First-principles data

- AlEuLiF$_6$ (No. 163): r2SCAN+U, with Eu²⁺ and U = 5 eV r2SCAN+U energy of the lowest unoccupied 4f state 15.3 eV, position of the highest occupied 4f level (r2SCAN+U) 4.5 eV
- RhAcPo (No. 216): r2SCAN+rVV10 enthalpy of formation -0.96 eV/atom
- Ba2AgCoS4 (P21/m): r2SCAN+rVV10 density ρ 4.89 g/cm3, E$_{compound}$ − E$_{competing}$ phases 57 meV/atom, atomization energy per atom 4.49 eV/atom, DOS at E$_F$ 0.60 per eV per atom
- SrGeP$_2$ (No. 119): r²SCAN average volume per atom 22.6 A^3/atom
- MnSiF$_6$ (No. 149): r2SCANh net magnetic moment μ 0.00 μB/atom
- Au$_2$SrGeSe$_4$ (No. 23): r2SCAN+rVV10 net magnetic moment μ 0.00 μB/atom
- ordered Cs$_{0.5}$K$_{0.5}$ClO$_4$ (No. 6): HSE calculated VBM–CBM gap 7.61 eV
- Sc$_2$CBr$_2$ (No. 164): r2SCAN+D4 average volume per atom 20.1 A^3/atom